Computed values

## Ru(0001)-(2×2)-O surface (0.25 ML, hcp sites), reaction HfCl4 → HfCl3* + Cl* (dissociative adsorption), 1.01 nm² surface cell
RPBE//r²SCAN+rVV10 results
remark: r2SCAN+rVV10 missed its lab check on barriers
barrier height referenced to the adsorbed state: 0.27 eV
transition state energy with respect to the isolated reactants: -0.05 eV
barrier for the reverse reaction: 0.26 eV